Computed values

When NiSi₂ (fluorite, C1), Σ11 (113)[1-10] symmetric tilt GB, Si on Ni site (antisite areal density 1/0.72 nm⁻²) is calculated with GGA-PBEsol (remark: not checked against measurements), the E_seg,min (from a substitutional site in bulk NiSi₂, negative if bound) is -0.54 eV.